DFT results

compound	system	method	remark	result
bare, unpassivated (100) TiN	surface Ti atom (bonded to 5 N, and to C of the adsorbate; 0.1 Å above the adsorbate-free surface's top heavy atom) beside the adsorbed product of the step GaEt3 → GaEt2* + Et*, adsorbed at a surface density of 0.86 × 10¹⁴ per cm²	r2SCAN ΔSCF on r2SCAN+rVV10 geometries	its lab check passed, but had no case like this; the product may have lower forms	Ti 2p3/2 core-level shift with respect to the substrate line 0.37 eV; initial-state component of the Ti 2p3/2 binding energy shift with respect to the substrate line 0.31 eV; final-state contribution to the Ti 2p3/2 core-level shift relative to the substrate peak 0.06 eV
clean (001) face of TiSi2 in the C54 structure	surface Ti atom (bonded to 8 Si, and to C of the adsorbate; 0.1 Å above the adsorbate-free surface's top heavy atom) beside intact adsorbed BMe3, adsorbed at a surface density of 0.64 × 10¹⁴ per cm²	RPBE ΔSCF on r2SCAN+rVV10 geometries	its lab check passed, but had no case like this; the thin slab distorts; the surface is metastable, as it has a lower form; a bond of the surface opens	Ti 2p3/2 core-level shift with respect to the substrate line 0.72 eV